r2SCAN+rVV10 predicts that Cu4CrSe5 (P-3m1) has an energy of formation of -0.34 eV per atom. r²SCAN predicts that FeB₂ (Pmmn) has an energy of formation of -0.11 eV per atom. r2SCAN+rVV10 gives CrHfNSe2 (P-3m1) an energy of formation of -1.37 eV per atom. r²SCAN gives ZnGa₂SiO₆ (P4₂/nmc) an energy of formation of -2.24 eV per atom. r2SCAN+rVV10 gives Ge₃MoSe₆ (P1) an energy of formation of -0.38 eV per atom. r2SCAN+rVV10 predicts that AgGaSn₂Bi₄ (Cm) has an energy of formation of 0.02 eV per atom. r2SCAN+rVV10 gives Ti₂Ni₃Bi₃ (P3₁12) an energy of formation of -0.25 eV per atom. r²SCAN gives Zr₂CrAg (I4/mmm) an energy of formation of 0.12 eV per atom. r²SCAN predicts that Sr₄S₃ (I4̄3m) has an energy of formation of -2.06 eV per atom. r²SCAN predicts that MgBeH₄ (Pnma) has an energy of formation of -0.18 eV per atom. r2SCAN+U+rVV10 predicts that Bi₂NiHfO₆ (P2₁/m) has an energy of formation of -2.06 eV per atom. r2SCAN+rVV10 gives BP₃O₆N₂ (C2) an energy of formation of -1.90 eV per atom.